First-principles data

compound	case	functional	remark	result
the reaction CH2C(C)C(C)CHO* → CH2C(C)C(C)CO* + H* on Ru(0001)	-	r2SCAN+rVV10//rev-vdW-DF2	the same calculation in rev-vdW-DF2 missed its lab check	transition-state energy relative to the adsorbed reactant 0.87 eV
amorphous phase of In-Ga-Zn-O with 1:3:6 cation stoichiometry	Zn atom (bonded to 4 O; 2.41 Å from the defect) at an O vacancy holding two H (charge +2; as one H on metal and a hydroxyl; the missing O was bonded to 1 In, 1 Ga and 1 Zn; nearest metals Ga at 2.1 Å, Zn at 2.5 Å, In at 2.7 Å, Zn at 3.3 Å and Ga at 3.5 Å)	r²SCAN	such values missed their lab check; a learned potential made the glass; the sign means little, as η is near 1	nuclear quadrupole coupling constant C_Q of ⁶⁷Zn 19.6 MHz; quadrupolar asymmetry 0.90